Calculated properties

formula	space group	case	functional	result	measured
Sc5AgSe8	I-4, #82	-	SCAN0	volume 23.4 Å^3/atom	-
Sc3TiSn2N2	P3m1, #156	+1.6% biaxial strain in the (0001) plane, other dimensions held	SevenNet-l3i5 (machine-learned potential)	strain energy Es 7.332 meV/atom; average in-plane stress (tensile positive) 4.304 GPa	-
zinc-blende SiGe	-	-	rSCAN	calculated E_gap 0.77 eV	Si0.5Ge0.5 (alloy, amorphous): optical gap 1.45 eV (film, hydrogenated a-Si,Ge:H, about 50 at.% Ge, glow discharge, Tauc plot)
BST50 (BaSrTi2O6)	P4/mmm, #123	+1.6% biaxial strain in the (001) plane, other dimensions held	r²SCAN	strain energy Es 7.731 meV/atom; average in-plane stress (tensile positive) 6.445 GPa	-